{"compound": "La4FeRuRh2Ge8", "space_group": "Cm", "method": "PET-OMat-S (machine-learned potential)", "formation energy [eV per atom]": -0.73}
{"compound": "BaLaSr2Zn", "space_group": "Cmcm, orthorhombic", "method": "r2SCAN meta-GGA", "formation energy [eV per atom]": -0.05}
{"compound": "Mg2CdZnO4", "space_group": "P3m1, trigonal", "method": "r2SCAN meta-GGA", "formation energy [eV per atom]": -2.10}
{"compound": "Ta4Se9S3", "space_group": "Pm, monoclinic", "method": "PET-OMat-S (machine-learned potential)", "remark": "doubtful: it includes the strain energy of another functional's geometry", "formation energy [eV per atom]": -0.66}
{"compound": "LuY2Fe3Co6", "space_group": "R-3m, rhombohedral", "method": "SevenNet-0 (machine-learned potential)", "formation energy [eV per atom]": -0.21}
{"compound": "Ga5AlN3Sb3", "space_group": "Cm, monoclinic", "method": "r²SCAN+D3(BJ)+SOC", "remark": "doubtful: it includes the strain energy of another functional's geometry", "formation energy [eV per atom]": -0.16}
{"compound": "Ti8CuNi2Pt", "space_group": "I4/mmm, tetragonal", "method": "r2SCAN meta-GGA", "formation energy [eV per atom]": -0.37}
{"compound": "Zr4IrRhCo2", "space_group": "Amm2", "method": "rVV10", "remark": "doubtful: it includes the strain energy of another functional's geometry", "formation energy [eV per atom]": -0.57}
{"compound": "Ag2Pt3Cu3", "space_group": "R-3m, rhombohedral", "method": "PET-OMat-S (machine-learned potential)", "formation energy [eV per atom]": -0.03}
{"compound": "SrCuCo2F8", "space_group": "Cmmm, orthorhombic", "method": "r2SCAN meta-GGA", "formation energy [eV per atom]": -2.56}
{"compound": "RhPt4Cu7", "space_group": "P-3m1, trigonal", "method": "DFT (PBEsol)", "formation energy [eV per atom]": -0.08}
{"compound": "KSeO4F", "space_group": "P-1, triclinic", "method": "DFT (PBEsol)", "formation energy [eV per atom]": -0.91}
{"compound": "RhWO5", "space_group": "Pmma, orthorhombic", "method": "DFT (PBEsol)", "remark": "doubtful", "formation energy [eV per atom]": -1.46}
{"compound": "NaLiMnI4", "space_group": "I-4, tetragonal", "method": "r²SCAN+rVV10", "formation energy [eV per atom]": -1.34}
{"compound": "BSiGeAs", "space_group": "P-4, tetragonal", "method": "WC", "remark": "doubtful: it includes the strain energy of another functional's geometry", "formation energy [eV per atom]": 0.01}
{"compound": "Cr3Fe", "space_group": "R-3m, rhombohedral", "method": "MACE-MPA-0 (machine-learned potential)", "formation energy [eV per atom]": 0.09}
{"compound": "AlGa2N3", "space_group": "Cmc21, orthorhombic", "method": "DFT-LDA", "remark": "doubtful: it includes the strain energy of another functional's geometry", "formation energy [eV per atom]": -1.04}
{"compound": "Ti4Nb3", "space_group": "I4/mmm, tetragonal", "method": "r²SCAN+D3(BJ)", "formation energy [eV per atom]": 0.06}
{"compound": "Sr4Zn4Bi3AsF4", "space_group": "I4mm, tetragonal", "method": "r2SCAN meta-GGA", "formation energy [eV per atom]": -1.91}
{"compound": "V3Fe4Ga", "space_group": "Pmmm, orthorhombic", "method": "DFT (PBEsol)", "formation energy [eV per atom]": -0.24}
{"compound": "ZrPd5Ag2", "space_group": "I4/mmm, tetragonal", "method": "DFT (PBEsol)", "formation energy [eV per atom]": -0.46}
{"compound": "Hf2Pt2InSb", "space_group": "I-42d", "method": "DFT (PBEsol)", "formation energy [eV per atom]": -0.93}
{"compound": "RbMgSb", "space_group": "P4/nmm", "method": "TM", "remark": "doubtful: it includes the strain energy of another functional's geometry", "formation energy [eV per atom]": -0.59}
{"compound": "Ga3NPSb", "space_group": "P3m1, trigonal", "method": "r2SCAN meta-GGA", "formation energy [eV per atom]": -0.06}
{"compound": "CsCuBi2S4", "space_group": "Cmcm", "method": "r2SCAN meta-GGA", "formation energy [eV per atom]": -0.67}
{"compound": "Rh3Cu4", "space_group": "I4/mmm, tetragonal", "method": "SevenNet-0 (machine-learned potential)", "formation energy [eV per atom]": 0.07}
{"compound": "Ba2LiAg3In2Ge2", "space_group": "Pmm2, orthorhombic", "method": "TM", "remark": "doubtful: it includes the strain energy of another functional's geometry", "formation energy [eV per atom]": -0.27}
{"compound": "WMo2Al8", "space_group": "C2/m, monoclinic", "method": "MACE-MPA-0 (machine-learned potential)", "formation energy [eV per atom]": -0.27}
{"compound": "Y3PtPd2In3", "space_group": "P-62m, hexagonal", "method": "GAM", "remark": "doubtful: it includes the strain energy of another functional's geometry", "formation energy [eV per atom]": -0.62}
{"compound": "SrNbNO2", "space_group": "I4cm", "method": "SevenNet-0 (machine-learned potential)", "formation energy [eV per atom]": -2.22}
{"compound": "NiSnBi", "space_group": "R-3m", "method": "DFT (PBEsol)", "formation energy [eV per atom]": -0.11}
{"compound": "Zr3Co2PdAl3", "space_group": "P-62m", "method": "DFT (PBEsol)", "formation energy [eV per atom]": -0.66}